Compound  Symmetry  Functional  Result
Hf4Ni3Pt  Pmm2  r2SCAN  avg. Bader charge (Hf) 1.58 e; avg. Bader charge (Ni) -1.43 e; avg. Bader charge (Pt) -2.02 e
ZrNiCuIn  F4̄3m  r2SCAN  avg. Bader charge (Zr) 1.48 e; avg. Bader charge (Ni) -0.86 e; avg. Bader charge (Cu) -0.57 e; avg. Bader charge (In) -0.04 e
Sc₃TaRh₁₂  P4/mmm  r2SCAN  avg. Bader charge (Sc) 1.61 e; avg. Bader charge (Ta) 1.62 e; avg. Bader charge (Rh) -0.54 e
Ca₃Sn₂  P4/mbm  r2SCAN  avg. Bader charge (Ca) 1.28 e; avg. Bader charge (Sn) -1.91 e
LiSrTmCl₆  P3̄1c  r2SCAN+rVV10  avg. Bader charge (Li) 0.92 e; avg. Bader charge (Sr) 1.66 e; avg. Bader charge (Tm) 2.14 e; avg. Bader charge (Cl) -0.79 e
RuBr3  Pmmn  r2SCAN+rVV10  avg. Bader charge (Ru) 0.84 e; avg. Bader charge (Br) -0.28 e
TlBeGaBr₄  P2₁/m  r2SCAN+rVV10  avg. Bader charge (Tl) 0.72 e; avg. Bader charge (Be) 1.68 e; avg. Bader charge (Ga) 0.70 e; avg. Bader charge (Br) -0.78 e
La₃Ir₂CuIn₃  P6̄2m  r2SCAN  avg. Bader charge (La) 1.43 e; avg. Bader charge (Ir) -1.63 e; avg. Bader charge (Cu) -0.70 e; avg. Bader charge (In) -0.11 e